DFT results

Q: What does r2SCAN meta-GGA give for HfPtCuAl (space group F-43m) (remark: metallic, and in good metals electrons carry most of the heat)?
A: The K/G is 5.05, the P-wave velocity VP is 4.24 km/s, the transverse sound velocity is 1.68 km/s, the average speed of sound is 1.90 km/s, the θ_Debye is 226 K and the minimum lattice thermal conductivity is 0.68 W m-1 K-1.